First-principles data

LDA predicts that ⅔ H + ⅓ OH on diamond (111) at −1% strain (remark: counted from the hydrogen-terminated face) has a surface stress increment of -0.221 N/m.
DFT-PBEsol predicts that the C face of 3C-SiC(111) with 1/3 ML each of CN, H and SiH3 at a strain of +2.6% (remark: counted from the hydrogen-terminated face) has a surface stress increment of -0.722 N/m.